Calculated properties

formula & space group & method & net spin moment [μB/atom] \\
\hline
CoTi2S4 & C2/m & r²SCAN & 0.00 \\
Li4Pt3Si (lithium platinum silicide) & No. 155 & r²SCAN & 0.00 \\
Ca16Al24Cr3O60(SeO4) & No. 82 & r²SCAN & 0.00 \\
PdH6C4O4 & No. 11 & r2SCAN+rVV10 & 0.00 \\
Hf2Rh3Cd & P-3m1 & r²SCAN & 0.00 \\
SrTi2Nb2O6 (strontium titanium niobium oxide) & No. 123 & r2SCAN+U & 0.00 \\
YCu5Sn intermetallic & No. 62 & PBEsol & 0.00 \\
In2TeSe4 & No. 87 & r2SCAN+rVV10 & 0.00 \\